When BaV2P4O14 [P-1] is calculated with PBE+U, the largest atomic spin magnetic moment is 1.890 μB.
We ran PBE on Ba2ZrMnO6 [P4/mmm] and found that its largest atomic spin magnetic moment is 2.817 μB.